Within r²SCAN, MnPt4Zn3 (001) in I4/mmm (half a layer of Zn termination above 2 Pt) is found to have a Mn magnetic moment (topmost sites, within atomic spheres) of 4.03 μ_B.

Fe3Al2B2 (100) in P2/m (Al termination above Fe and FeAlB) was studied in r²SCAN, where its Fe magnetic moment (topmost sites, within atomic spheres) equals 2.03 μ_B.

Within r²SCAN, Ni3Pd2 (01-12) in R-3m (Pd termination above Ni) is found to have a Ni magnetic moment (topmost sites, within atomic spheres) of 1.11 μ_B.

Within r²SCAN, the (110) surface of Sr2TmReO6 in Fm-3m (ending in 2 O over Sr2TmReO2) (remark: 4f moments left out) is found to have a Re magnetic moment (topmost sites, within atomic spheres) of 0.34 μ_B.